We ran HISS + transition-state theory with r2SCAN prefactors on amorphous indium gallium zinc oxide (In:Ga:Zn = 2:1:3 in atomic ratio) with interstitial hydrogen (N = 162 atoms, sample 7) (remark: a learned potential made the glass; the activation energy is too high, to judge by measurements) and found that its log10 of the diffusivity's Arrhenius prefactor in cm²/s (charge +1, 100 to 400 °C) is -1.8.
We ran r2SCAN + transition-state theory on amorphous indium gallium oxide (In:Ga = 1:1 in atomic ratio) with interstitial hydrogen (N = 180 atoms, sample 7) (remark: a learned potential made the glass; the activation energy is too high, to judge by measurements) and found that its log10 of the diffusivity's Arrhenius prefactor in cm²/s (charge +1, 100 to 400 °C) is -0.7.
When interstitial H in amorphous In-Zn oxide (In:Zn = 1:3) (153-atom sample no. 4) is calculated with HSE06 (relaxed in HSE06) + transition-state theory with r2SCAN prefactors (remark: a learned potential made the glass; the activation energy is too high, to judge by measurements), the log10 of the diffusivity's Arrhenius prefactor in cm²/s (charge +1, 100 to 400 °C) is -1.3.